Within r2SCAN meta-GGA, B at the Σ9 (114)[1-10] symmetric tilt grain boundary in bcc W (interstitial, 1.17 solute atoms per nm²) is found to have a shortest B-W contact of 2.27 angstrom, a B solute Bader net charge of -1.21 e and a normal expansion relative to the clean grain boundary of 0.05 angstrom.